DFT results

compound  system  functional  remark  e²qQ/h of ²⁷Al [MHz]  net unpaired spin inside the atomic Voronoi polyhedron [electrons]
AlN (aluminum nitride)  B dopant on an Al site (B_Al), charge +1, spin 1/2, about Cs symmetry, nucleus: Al with 4 N at 1.88 to 1.90 Å, 4.62 Å from the atom with the most spin, mean of 2 alike  PBEsol on HSE06 geometries  -  1.26  0.005
sapphire (alumina)  Sb dopant on an Al site (Sb_Al), charge +1, spin 1/2, about C3 symmetry, nucleus: Al with 6 O at 1.83 to 2.03 Å, 2.86 Å from the atom with the most spin  r2SCAN on HSE06 geometries  this charge is never the stable one  4.57  -0.001